With r²SCAN, we obtain for Ir substituting for Mn in tau-MnAl (P4/mmm) (1 in 16) an a of 2.736 Å, a c lattice constant of 3.594 Å, a mean dopant-site bond length (CN = 12) of 2.680 Å and a lattice volume change on a per-atom basis of 0.309 %.

With r2SCAN-L, we obtain for a nanosheet of FeRhSe2 (P-4m2) (2 layers thick) a work function of 4.07 eV.

Calculations on the point defect Bi_Cu in hexagonal delafossite YCuO2 (1-in-8 replacement) with PBEsol (remark: doubtful: the moment doesn't fit the electron count, so bands are partly filled on this k-mesh) yield a total magnetic moment per cell of 0.875 μB and a maximum atom-resolved spin moment of 0.113 μB.

With PBEsol, we obtain for the point defect Co_Cu in YNi3Cu2 (P6/mmm) (1-in-12 replacement) (remark: doubtful) a total magnetic moment per cell of 1.93 μB.

With PBEsol, we obtain for the point defect Bi_Sn in Rb2Sn2O3 (R-3m) (12.5% Bi doping) (remark: doubtful) a total magnetic moment per cell of 0.406 μB and a maximum atom-resolved spin moment of 0.075 μB.

With r2SCAN+rVV10, we obtain for the (010) surface of MgPb2SnSe4 (C2/m) (10.4 Å film) an electron affinity χ of 4.12 eV.

With r2SCAN+D3(BJ)-ATM, we obtain for Lu2ZrO5(001) (Cmcm) (film 10.7 angstroms in thickness) an electron affinity χ of 1.11 eV.

With DSH, we obtain for the point defect Br_I (site 3 of 3) in niobium oxytriiodide (NbOI3) (C2) (5.56% Br doping) a calculated largest gap near EF of 1.922 eV and a calculated E_gap (HOMO-LUMO) of 1.922 eV.

With r²SCAN, we obtain for NaFeAlH6 (P312) an a of 4.269 Å and a c lattice constant of 5.068 Å.

Calculations on the point defect F_S in NaCl-type scandium monosulfide (1-in-16 replacement) with r²SCAN yield an a of 5.208 Å and a lattice volume change on a per-atom basis of -0.114 %.

Calculations on Ta2NbVN4 (P-6m2) with r²SCAN yield a formation energy per atom of -1.30 eV/atom.

Calculations on the neutral point defect O_i in Co9B2Ge4 (I-42m) (30-site supercell) with r2SCAN+rVV10 yield a density of states within about 0.4 eV of the Fermi energy of 0.495 states/eV per atom, a DOS spin polarization near EF of -25.24 %, a total magnetic moment per cell of 14.96 μB and a maximum atom-resolved spin moment of 1.306 μB.

With TM, we obtain for a (001) thin film of trinickel phosphide (Ni3P) (around 10 angstroms thick, outermost nickel swapped out for copper) a density of states within about 0.2 eV of the Fermi energy of 0.461 states/eV per atom.

Calculations on SrAgZn2In(100) (Imm2) (film 4.3 angstroms in thickness) with SevenNet-0 (machine-learned potential) yield a surface formation energy of 0.58 J/m2.

With GAM, we obtain for Sc4PdGa3 (P4/mmm) a calculated energy gap of 0.00 eV.

With PBEsol, we obtain for ScAuIn (P-62m) a density of states within about 0.2 eV of the Fermi energy of 0.319 states/eV per atom, a Voigt–Reuss–Hill shear modulus of 54.76 GPa, a polycrystalline Young's modulus (Hill) of 140.2 GPa, an elastic stiffness coefficient c11 of 192.1 GPa, an elastic stiffness coefficient c12 of 73.17 GPa and an elastic stiffness coefficient c13 of 80.10 GPa.

With PBEsol, we obtain for the (10-10) surface of CoAg2Cu3 (P-3m1) (4.6 Å film) a surface formation energy of 1.45 J/m2.

With Stillinger-Weber (force field), we obtain for ordered Cd0.2Zn0.8Se0.2Te0.8 (Imm2) (remark: without LO-TO splitting) a maximum zone-center phonon frequency (no LO-TO splitting) of 300 cm-1.

Calculations on ordered Sn0.5Ge0.5Se0.5Te0.5 (Cc) with MACE-MPA-0 (machine-learned potential) (remark: without LO-TO splitting) yield a maximum zone-center phonon frequency (no LO-TO splitting) of 154 cm-1.

With HSEsol, we obtain for CoCu2(001) (P2/m) (film 6.2 angstroms in thickness) (remark: doubtful: the run may have ended in a false, metastable or unconverged electronic or spin state) a density of states within about 0.2 eV of the Fermi energy of 0.284 states/eV per atom, a DOS spin polarization near EF of -17.67 % and a maximum atom-resolved spin moment of 2.279 μB.

Calculations on the neutral point defect Hf_Ir in Hf3Ir2Au3 (P-62m) (vs. pure elements, 24 atoms/cell) with vdW-DF2 (remark: doubtful: it includes the strain energy of another functional's geometry) yield a formation energy E_f of 4.21 eV.

Calculations on Co7Cu(100) (Imm2) (film 3.7 angstroms in thickness) with LDA yield a density of states within about 0.2 eV of the Fermi energy of 1.493 states/eV per atom and a maximum atom-resolved spin moment of 1.921 μB.

Calculations on a neutral Sn vacancy (site 3 of 6) in Sn6Ge3Si (Cm) (30-atom cell) with BLYP yield a density of states within about 0.4 eV of the Fermi energy of 0.271 states/eV per atom.

Calculations on the point defect Mn_Nb in diniobium carbide (Nb2C) (P-3m1) (1-in-18 replacement) with BLYP (remark: doubtful: it includes the strain energy of another functional's geometry) yield a ΔE_sub of 1.07 eV.

Calculations on Cs2K4I5Br (Amm2) with PBEsol yield a me* of 0.35 m_e.

Calculations on Cd2HgS3 (Cmc21) with PBEsol yield a Voigt–Reuss–Hill shear modulus of 16.82 GPa, a polycrystalline Young's modulus (Hill) of 46.20 GPa, a Hill-averaged Poisson ratio of 0.373, a longitudinal sound velocity vl (polycrystalline) of 3.790 km/s, a transverse wave speed cT in a polycrystalline solid of 1.704 km/s and a θD from the mean sound velocity of 195.9 K.

With HSE06, we obtain for Ag4Al5(010) (P-1) (film 8.5 angstroms in thickness) a calculated energy gap of 0.00 eV.

With HSE06+D3, we obtain for ordered LaBiO2I1.5Br0.5 (I4mm) a volume per atom of 25.2 A^3/atom.

Calculations on Y3NiZn2Al3(10-10) (P-62m) (film 12.0 angstroms in thickness) with HSE06 yield a calculated energy gap of 0.00 eV.

With HSE06, we obtain for MnNi3S4 (P-43m) a density of states within about 0.4 eV of the Fermi energy of 0.399 states/eV per atom.

Calculations on the neutral point defect P_i in Al8NP7 (P-4m2) (vs. pure elements, 64 atoms/cell) with LDA (remark: doubtful: it includes the strain energy of another functional's geometry) yield a formation energy E_f of 2.50 eV.

With PET-MAD-S 1.6 (machine-learned potential), we obtain for Si8GeCSn6 (Cm) a Voigt–Reuss–Hill shear modulus of 37.63 GPa, a polycrystalline Young's modulus (Hill) of 95.25 GPa, a highest Γ-point phonon frequency of the simulation cell of 543.2 cm-1, a mixing energy relative to Si4GeSn3 and Si4CSn3 in the P3m1 structure of -4.497 meV/atom, a Hill-averaged Poisson ratio of 0.266 and an empirical Vickers hardness estimate of 5.682 GPa.